DFT results

Formula & Space group & Functional & Remark & Energy of mixing ΔE$_{mix}$ (reference states: Ti$_3$Si and Cr$_3$Si, both in space group Pm$\bar{3}$n) [meV/atom] \\
\hline
Ti$_5$CrSi$_2$ & P$\bar{4}$m2 & WC & doubtful: it includes the strain energy of another functional's geometry & 36.08 \\